Computed values

* diplatinum silicide (Pt2Si) in I4/mmm, off-stoichiometric, +0.2 at.% Si: PBEsol + transition-state theory with r2SCAN vibrations (remark: the same calculation in r2SCAN missed its lab check on diffusion in compounds; a lower path may exist) E_a(Pt, ∥ c, 300 °C) for net transport, non-tracer 1.17 eV, log10 of the mass-transport (non-tracer) diffusion coefficient of Pt along the c axis in cm²/s at 100 °C -21.3, log10 of the mass-transport (non-tracer) diffusion coefficient of Pt along the c axis in cm²/s at 300 °C -15.8, log10 of the mass-transport (non-tracer) diffusion coefficient of Pt along the c axis in cm²/s at 400 °C -14.3